crystal & system & method & remark & result \\
\hline
substitutional La_Zr defect at the (010) 180° domain wall of Pca2_1 ZrO₂ & opposite tetragonal-mode signs in the two domains, no polar-layer offset (locally Pbca), q = -1, defect at nonpolar parent coordinates (0, 0, 0), 54 Å² of DW per defect & r2SCAN+rVV10 & - & shortest bond length of La at its most favourable position at the domain wall 2.24 Å; q_Bader(La) at the most stable domain-wall site 2.14 e; shortest bond length of La in the energetically favoured domain 2.23 Å; Bader charge of La in its preferred domain 2.14 e \\
pseudomorphic Ir on W(110) & 3 monolayers & r2SCAN+rVV10 & - & work function 5.47 eV; closest film–substrate contact to W, first film layer 2.68 Å; Bader partial charge per atom in the first layer -0.40 e; magnitude of the topmost atomic layer's Hirshfeld magnetic moment per atom (spin only) 0.39 μB; top-layer d-band centroid relative to the Fermi energy -2.02 eV \\
non-crystalline In-Zn oxide of metal composition In:Zn = 1:1 & O atom (neighbours Zn at 1.94 Å (which has 4 O), Zn at 1.97 Å (4 O), In at 2.13 Å (6 O); 2.43 Å from the defect) at an O vacancy (charge +2; the missing O was bonded to 4 In; nearest metals In at 2.1 Å, In at 2.3 Å, In at 2.3 Å, In at 2.6 Å and Zn at 3.0 Å), smeared by 1 eV, energy axis anchored to the peak position measured for ZnO & r2SCAN with half a core hole & such values missed their lab check; a learned potential made the glass & O K-edge absorption onset at a cross section of 0.25 Mb 530.82 eV; O K-edge absorption centroid position in the 528–548 eV window 538.30 eV; oxygen K-edge absorption peak energy (1st of 2 peaks) 533.2 eV; energy of the 2nd of 2 maxima in the oxygen K-edge X-ray absorption spectrum 538.0 eV \\
SiF₂CH₃ on Si-terminated h-MoSi₂(10-11) & - & rev-vdW-DF2 & some starts fell apart, so it may be short-lived & shortest bond between an Si atom of the adsorbate and an Si atom of the surface 2.38 Å; d_C–H of the adsorbed species 1.10 Å; d_C–Si of the adsorbed species 1.85 Å; d_Si–F of the adsorbed species 1.61 Å \\
non-crystalline Ga-Zn oxide of metal composition Ga:Zn = 2:1 & O atom (neighbours Ga at 1.85 Å (which has 4 O), Zn at 1.91 Å (4 O), Ga at 1.92 Å (5 O); 2.63 Å from the defect) at an O vacancy (charge +1; the missing O was bonded to 3 Ga; nearest metals Ga at 1.9 Å, Ga at 2.1 Å, Ga at 2.4 Å, Ga at 2.8 Å and Zn at 3.1 Å) & r²SCAN & a learned potential made the glass; this form is never the stable one in HSE06 & s-orbital spin population in the atom's PAW sphere 0.005 electrons; on-site p spin magnetisation within the PAW radius 0.062 electrons \\
8-layer stack of BN in Ab Bc Ca Ab Bc Ca Ab Bc stacking & sites labeled bottom to top, uppercase for anions and lowercase for cations & HSE06 on r2SCAN+rVV10 geometries & not checked against measurements & E_v(K) vs. top-surface vacuum level -5.803 eV; fraction of the VBM state localized on layer 1 from the bottom 100 %; fraction of the VBM state localized on layer 2 from the bottom 0.00 %; fraction of the VBM state localized on layer 3 from the bottom 0.00 %; fraction of the VBM state localized on layer 4 from the bottom 0.00 %; fraction of the VBM state localized on layer 5 from the bottom 0.00 % \\
amorphous phase of Si₃N₄ & reaction Si-N + H2 → Si-H + H-N of one molecule with one Si-N bond, for one representative 1.75 Å Si–N bond, attacked Si coordinated by 4 N, leaving N by 3 Si, at 113° and 123° to the breaking bond & PBE0-D3(BJ) on r2SCAN+rVV10 geometries & the same calculation in r2SCAN+rVV10 missed its lab check on reaction energies; a learned potential made the glass; the attacked bond doesn't fully break & ΔE_rxn (vs. free molecule + empty glass, negative = favourable) 0.89 eV \\
C₆H₆ adlayer/β-Mo₂N(001) (Mo/N-terminated) & simulation cell of 1.08 nm² in the surface plane & rev-vdW-DF2 & at best metastable in rev-vdW-DF2; a forced packing, past saturation & work function at a coverage of 3.7 per nm² 3.53 eV; mean Bader charge per adsorbate at 3.7 per nm² -0.71 e \\